DFT results

C18H10N2O (P-1) / r2SCAN+rVV10 / electron density-of-states effective mass 8.0 m_e / effective density of states for electrons at T = 300 K 5.7e+20 cm⁻³ / splitting between the lowest and second-lowest conduction bands 0.12 eV / hole eff. mass 2.4 m_e / hole density-of-states effective mass 2.9 m_e / effective density of states at the valence band edge at 300 K 1.3e+20 cm⁻³
Sc2BiN (P4/nmm) / r²SCAN / n(Sc 3d) per atom summed over filled states 1.6 / Sc 3d-band center vs. EF (occupied states) -3.08 eV / n(Bi 6s) per atom summed over filled states 1.7 / Bi 6s-band center vs. EF (occupied states) -11.12 eV / n(Bi 6p) per atom summed over filled states 3.9 / Bi 6p-band center vs. EF (occupied states) -2.57 eV
TlSnSbO6 (P42nm) / r²SCAN / Pugh ratio (K/G) 2.45 / longitudinal sound velocity 6.01 km s⁻¹ / transverse elastic wave velocity vt 3.09 km s⁻¹ / average acoustic velocity 3.46 km s⁻¹ / Debye temperature 442 K / κ_min 1.2 W/(m·K)
La4Ag3Sn (I4/mmm) / r²SCAN / TC 33 K / mean-field ordering temperature 42 K / Weiss temperature θW 42 K / magnon band width 216 meV
Ca5Cu2 (C2/c) / r²SCAN / zz component of the Cu electric-field-gradient tensor in its principal axis system 1.96 ×10²¹ V/m² / copper electric field gradient (EFG) asymmetry parameter 0.78 / magnitude of the Cu quadrupole coupling constant 10.4 MHz / highest NQR transition frequency for Cu 5.71 MHz
KClO4 (Pnma) / r²SCAN / electron density-of-states effective mass 0.61 m_e / effective density of states for electrons at T = 300 K 1.2e+19 cm⁻³ / splitting between the lowest and second-lowest conduction bands 0.97 eV / hole eff. mass 12 m_e / hole density-of-states effective mass 17 m_e / effective density of states at the valence band edge at 300 K 1.7e+21 cm⁻³
CeOS (P4/nmm) / r²SCAN / energy above the ground-state hull 0.0 meV per atom / atomisation energy per atom 6.19 eV per atom / density 6.23 g/cc
LaPdCd (P-62m) / r²SCAN / average volume per atom 23.9 Å³ per atom